Calculated properties

| Formula | Case | Functional | Effective coordination number of Zr | Average first-shell bond length of Zr [Å] | Effective coordination number of O | Average first-shell bond length of O [Å] |
|---|---|---|---|---|---|---|
| antipolar o-phase of ZrO2 with space group P 2_1/b 2_1/c 2_1/a (Pbca) | in-plane lattice fixed to the polar phase's (111) plane at -3% biaxial strain, most stable orientation of this phase | r²SCAN+rVV10 | 6.8 | 2.127 | 3.4 | 2.126 |